Calculated properties

perovskite compound PbTiO3, (111) film strained biaxially by +2%, Cm symmetry, apc ≤ bpc ≤ cpc | DFT-PBEsol (remark: the same calculation in r2SCAN+rVV10 missed its lab check; the cell is polar, so this may be a frozen ferroelectric's response; r2SCAN+rVV10 missed a lab check of how strain shifts anatase's soft mode) | soft-mode frequency along a: 56 cm-1 | soft-mode frequency along b: 56 cm-1 | soft-mode frequency along c: 79 cm-1 | soft-mode share of the ionic permittivity along a: 0.58 | soft-mode share of the ionic permittivity along b: 0.58 | soft-mode share of the ionic permittivity along c: 0.51
Si0.5Ge0.5(100)-(2×1), with one F on each dimer atom, etch step (*Ge)(*Si)(*SiF)GeF + HF(g) → (*Si)(*SiF)GeF2 + *GeH (HF breaking the Ge-Ge back bond), at the Ge that starts bonded to F at 1.75, Si at 2.40, Si at 2.47 and Ge at 2.43 Å, whose 2.43 Å bond breaks, 1.22 nm² cell | r²SCAN+rVV10 (remark: one random arrangement of the alloy) | change in the cell's outward dipole (at the transition state, from the surface before the step): 0.03 e Å | Hirshfeld charge of the reacting F atom (at the transition state): -0.11 e | Hirshfeld charge of the reacting H atom (at the transition state): 0.06 e | change in the cell's outward dipole (with the products adsorbed, from the surface before the step): -0.07 e Å
monoclinic HfO2 (space group P21/c), Ir on Hf's site, charge +2, spin 3/2, about C1 symmetry, nucleus: O with 1 Ir at 1.88 Å and 2 Hf at 2.29 to 2.33 Å, 1.88 Å from the atom with the most spin | r²SCAN on HSE06 geometries (remark: the ground state is unsure) | quadrupole coupling eQVzz/h of ¹⁷O: -5.03 MHz | net spin on the atom (in its Voronoi cell): 0.353 electrons
Rh(Me-amd)(CO)2 adsorbed on Rh(111) precovered with 5.7 NH per nm², 1.57 nm² cell, Me-amd: N,N'-dimethylacetamidinate | rev-vdW-DF2 (remark: this method missed its lab check on clean surfaces) | adsorption energy (negative if bound): -2.35 eV
molybdenum disilicide (MoSi2) (space group I4/mmm), (001) cleavage with Si replacing Mo atoms at the fracture plane, C11b structure, Si coverage 2.44 nm⁻² (1 per 4 primitive cells of the plane), charge-neutral cell, cleaved across a 1.33 Å interplanar gap, Si-terminated on both faces | DFT (r2SCAN) | rigid separation energy (at a rigid opening of 2.2 Å): 3.730 J/m² | rigid separation energy (rigidly separated, far apart): 4.066 J/m²
platinum dialuminide (PtAl2) (space group Fm-3m), CaF2-type, under uniaxial tensile stress along [211] | DFT (r2SCAN) (remark: past the first instability in r2SCAN) | shortest Al-Al distance (among the unstrained crystal's neighbours, at the highest stress): 2.83 Å | longest Al-Al distance (among the unstrained crystal's neighbours, at the highest stress): 3.33 Å | shortest Pt-Al distance (among the unstrained crystal's neighbours, at the highest stress): 2.54 Å | longest Pt-Al distance (among the unstrained crystal's neighbours, at the highest stress): 2.63 Å
aqueous conversion of [Fe(NH2OH)2(H2O)4]²⁺ (octahedral, quintet, ligand bound by 1 O on N and 1 amine N, protonated at O on N and amine N) to [Fe(NH2OH)2(H2O)3]²⁺ (trigonal bipyramidal, quintet, ligand bound by 2 O on N, protonated at amine N ×2), balanced by liquid water; ligand, in any protonation state: hydroxylamine | LC-ωPBE-D3(BJ)/SMD//B3LYP-D4 with no outer waters (remark: not checked against measurements) | standard Gibbs energy change at 25 °C: 17.3 kJ/mol
pristine Ru(0001), surface Ru atom (bonded to 9 Ru, and to O of the adsorbate; 0.1 Å above the adsorbate-free surface's top heavy atom; one of 3 alike) beside intact adsorbed Hf(OEt)4, surface coverage 0.63 nm⁻² | r²SCAN+rVV10 | shortest bond length Ru-Ru: 2.62 Å | longest bond length Ru-Ru: 2.76 Å | bond length Ru-O (to the adsorbate): 2.15 Å
clean InP(110) slab, N atom (bonded to 2 C and Si, and to In of the surface) of intact adsorbed SiMe3(NMe2), surface coverage 0.68 nm⁻² | PBEsol ΔSCF on r²SCAN+rVV10 geometries (remark: its lab check passed, but had no case like this) | core-level N 1s binding energy (from the vacuum level of the adsorbate-free surface, calibrated to one measured line): 404.27 eV
Gd,Ge-codoped polar orthorhombic (Pca2_1) Hf0.5Zr0.5O2 with Gd on 6.25% and Ge on 3.12% of the cation sites and compensating vacancies on 1.56% of the O sites, stress-free, Zr15Hf14Gd2GeO63 SQS supercell, one configuration | r²SCAN+rVV10 | mean static permittivity (at fixed strain): 24.6 | static permittivity along the long axis a (at fixed strain): 20.7 | static permittivity along b (at fixed strain): 25.8 | static permittivity along the polar axis c (at fixed strain): 27.2
baddeleyite (zirconia), lanthanum–nitrogen complex (La(Zr)–N(O)), charge -1, spin 1/2, on the O site with 4 Zr at a mean 2.21 Å, about C1 symmetry, nucleus: Zr with 6 O at 2.05 to 2.36 Å and 1 N at 2.19 Å, 2.19 Å from the atom with the most spin | hybrid DFT (HSE06) (remark: this charge is never the stable one; the isotropic part is numerically unsure by about 3 MHz; the isotropic part lacks core polarization) | principal ⁹¹Zr hyperfine value (smallest in size): 8.62 MHz | principal ⁹¹Zr hyperfine value (middle in size): 11.1 MHz | principal ⁹¹Zr hyperfine value (largest in size): 12.7 MHz
Ge(001)-(2×1):H surface, apart from the reacting sites, reaction CH3* + H* → CH4(g) (recombinative desorption) at the two atoms of one dimer (Ge-CH3 and Sn-H), lateral cell area of 2.56 nm² | RPBE//r²SCAN+rVV10 (remark: not checked against measurements; the surface rearranged as it relaxed) | reaction energy (to the separated products): -0.01 eV | reaction energy (to the adsorbed products, before desorption): 0.12 eV | desorption energy of the gaseous product: -0.13 eV
wurtzite gallium nitride (space group P63mc), iron–indium complex (Fe(Ga)–In(Ga)), charge 0, spin 5/2, about Cs symmetry, nucleus: Fe with 4 N at 1.95 to 1.98 Å, part of the defect and with the most spin | PBEsol on HSE06 geometries | net spin on the atom (in its Voronoi cell): 3.820 electrons
cadmium telluride (CdTe) (space group F-43m), aluminum on the cadmium site at the undissociated screw dislocation, Burgers vector 1/2⟨110⟩, line along ⟨110⟩, core structure: shuffle set, in the middle of a six-membered ring, one defect per 18.5 Å of line | DFT (r2SCAN) (remark: this method missed its lab check in Si) | binding energy to the dislocation (positive if they attract, charge +1): 0.08 eV
bare hexagonal La2O3(0001), ordered monolayer of the thiol C12H26S (R-SH → RS* + H*, R = dodecyl, H* on a surface anion), 2.99 molecules per nm², 2 per cell | rev-vdW-DF2 (remark: this kind of calculation missed its lab check; includes a rearrangement of the surface) | monolayer thickness (from the uncoated surface's top atom to the molecules', not counting H): 10.1 Å
α-Ga2O3 in space group R-3c with Zr on 1.56% of its Ga sites, N(Zr) = 6.5×10²⁰ cm⁻³, periodically repeated neutral dopants, lattice constants fixed at the undoped r2SCAN values, no SOC | DFT (r2SCAN) (remark: not checked against measurements) | Fermi level above the conduction band edge (undoped host with as many electrons in jellium): 0.885 eV
theta-alumina (space group C2/m), hafnium–hydrogen complex (Hf(Al)–H(i)), charge +1, spin 1/2, on the Al site with 6 O at a mean 1.93 Å, about Cs symmetry, nucleus: Al with 6 O at 1.82 to 2.02 Å, 4.09 Å from the atom with the most spin, mean of 2 alike | DD-PBE0 on HSE06 geometries (remark: this charge is never the stable one; the isotropic part lacks core polarization) | isotropic ²⁷Al hyperfine coupling a: 41.5 MHz | axial ²⁷Al hyperfine coupling b (A∥ = a + 2b): 1.85 MHz
NH2O⁻-induced Si–Si cleavage of SiHF2-SiH3 in water (cluster model for Si), 3 added explicit waters, c(etchant) = 1 mol/L, along the associative path | PBE0-D3(BJ)/SMD//B3LYP-D4 (remark: this method missed its lab check) | Gibbs energy barrier at 25 °C (largest rise from the reactants or any minimum reached first): 50.6 kJ/mol | log10 of the Eyring rate per bond in s⁻¹ (25 °C, 1 mol/L of etchant): 3.9
a bilayer of HfSSe (S-Hf-Se from the bottom) on ZrS2 midway between AbC AbC and AbC BcA stacking, sites lettered from the bottom, anions in capitals, strained to a common lattice | HSE06-D3(BJ) on r²SCAN+rVV10 geometries (remark: not checked against measurements) | electrostatic potential step (vacuum above minus below): -27.1 mV
Al(Me-amd)Cl2 adsorbed on Al/Ru-terminated RuAl(110), Me-amd: N,N'-dimethylacetamidinate | rev-vdW-DF2 | shortest bond from adsorbate Al to surface Ru: 2.54 Å | shortest bond from adsorbate Al to surface Al: 3.00 Å | shortest bond from adsorbate N to surface Al: 2.17 Å | shortest bond from adsorbate N to surface Ru: 2.28 Å | shortest bond from adsorbate H to surface Ru: 1.96 Å | shortest bond from adsorbate Cl to surface Ru: 2.53 Å
SiO2 on GaN(1-100), O atom (bonded to 1 Si at 1.58 Å and 1 Ga at 1.79 Å with an angle of 124°; 4.6 Å from the defect's centre; 0.6 Å into the amorphous SiO2 from the interface) at an O vacancy (charge 0; 1.4 Å into the amorphous SiO2 from the interface) in a stack | hybrid DFT (HSE06) (remark: one small model of the interface) | intrinsic-atomic-orbital (IAO) charge of O (ground state): -0.87 e
Ga2O3 with an amorphous structure, Ga atom (bonded to 5 O at 1.86 to 2.01 Å), pristine structure from quench run 5 | DFT (r2SCAN) (remark: such values missed their lab check; a learned potential made the glass) | quadrupole coupling C_Q of ⁷¹Ga: 17.6 MHz | field-gradient asymmetry η: 0.83
amorphous Ga-Zn oxide (Ga:Zn = 2:1), Ga atom (neighbours O at 1.86, 1.97, 2.04 and 2.09 Å; H at 1.60 Å; nearest metal Zn at 2.91 Å; 1.6 Å from the defect) at an O vacancy holding two H (charge 0; as two H on metals; the missing O was bonded to 2 Ga and 2 Zn; nearest metals Zn at 1.7 Å, Ga at 2.0 Å, Ga at 2.2 Å, Zn at 2.4 Å and Zn at 3.5 Å) | r²SCAN ΔSCF (remark: not checked against measurements; a learned potential made the glass) | core-level Ga 2p binding-energy shift (relative to its element's mean in the defect-free film): -0.11 eV
one Ir adatom at the triangular-microfaceted B step of the Al(111) surface | RPBE (remark: the same calculation in r2SCAN+rVV10 missed its lab check on metal adatoms; the adatom is metastable, as it's lower once it enters or rearranges the surface) | adsorption energy at the step's foot, from the free atom (negative if bound): -7.549 eV
pristine W(110), C atom (bonded to H and 2 C, and to 3 W of the surface) of intact adsorbed (benzene)(1,3-cyclohexadiene)ruthenium, surface coverage 0.88 nm⁻² | r²SCAN+rVV10 (remark: partly dissociated, with a bond stretched by over 18%) | bond length C-H: 1.11 Å | shortest bond length C-C: 1.49 Å | longest bond length C-C: 1.52 Å | shortest bond length C-W (to the surface): 2.32 Å | longest bond length C-W (to the surface): 2.70 Å | height above the adsorbate-free surface's top heavy atom: 1.9 Å
unsupported (011) nanosheet comprising 8 cationic layers of m-Hf0.5Zr0.5O2 (P21/c), alternating Hf and Zr planes, 1 HF adsorbed per 38 Å² cell on each surface | r²SCAN+rVV10 (remark: not checked against measurements; sensitive to the arrangement of H; the k-mesh can miss a band edge) | ionisation energy (face with the higher vacuum level): 7.64 eV | ionisation energy (face with the lower vacuum level): 7.58 eV | electron affinity (face with the higher vacuum level): 3.25 eV | electron affinity (face with the lower vacuum level): 3.19 eV | computed band gap (counting any surface states): 4.39 eV
ditantalum nitride (Ta2N) (space group P-31m), magnesium interstitial defect | RPBE on r²SCAN geometries (remark: not checked against measurements) | solution energy (against bulk Mg): 7.98 eV
amorphous-phase La2Si2O7, one H2 molecule, at one cell's bottleneck, in a ring of 3 La, 1 Si and 4 O atoms, centred 1.73 Å from the nearest atom of the undisturbed glass, closest contact H to O 1.99 Å | r²SCAN+rVV10 (remark: a learned potential made the glass; bonds of the glass change; a lower path may be missing) | length of the hop over the barrier: 1.8 Å | largest net move of an atom of the glass in the hop over the barrier: 1.9 Å | barrier of that single hop from its shallower side (at coarser settings): 0.32 eV | barrier of that single hop from its deeper side (at coarser settings): 0.45 eV
amorphous In-Ga-Zn-O (In:Ga:Zn = 3:2:1), Ga atom (bonded to 5 O; 3.08 Å from the defect) at interstitial H (charge +1; as a hydroxyl; nearest metals Ga at 2.4 Å, Zn at 2.5 Å, Ga at 2.8 Å, Zn at 2.9 Å and Ga at 3.1 Å) | LAK on r²SCAN geometries (remark: such values missed their lab check; a learned potential made the glass) | quadrupole coupling C_Q of ⁷¹Ga: 5.6 MHz
atomic Ni adsorbed on Si-terminated NiSi2(111) precovered with 10.4 Si per nm², 1.15 nm² cell | optB88-vdW//rev-vdW-DF2 (remark: the same calculation in rev-vdW-DF2 missed its lab check on clean surfaces) | formation energy (against Ni(s)): 0.00 eV | change in adsorption energy from the clean surface (positive if weaker): 0.23 eV
a-In-Ga-O (cation ratio In:Ga = 1:1), Ga atom (bonded to 5 O; 3.75 Å from the defect) at interstitial H (charge +1; as a hydroxyl; nearest metals In at 2.5 Å, Ga at 2.5 Å, Ga at 2.7 Å, Ga at 3.1 Å and Ga at 3.1 Å) | DFT (r2SCAN) (remark: not checked against measurements; a learned potential made the glass; includes a lasting rearrangement of the glass; without the cell's charged background, about 0.2 eV higher per unit of positive charge; with the core hole its sign may differ) | initial-state Ga 1s binding-energy shift (relative to its element's mean in the defect-free film): 0.06 eV | initial-state Ga 1s binding-energy shift (relative to the same atom without the defect): 0.14 eV
amorphous In-Zn oxide (In:Zn = 1:2), O atom (bonded to 2 In and 2 Zn; 3.74 Å from the defect) at an O vacancy holding two H (charge +2; as one H on metal and a hydroxyl; the missing O was bonded to 2 In and 1 Zn; nearest metals Zn at 1.9 Å, In at 2.0 Å, In at 2.0 Å, In at 3.2 Å and Zn at 3.9 Å) | LAK on r²SCAN geometries (remark: such values missed their lab check; a learned potential made the glass) | quadrupole coupling C_Q of ¹⁷O: -2.21 MHz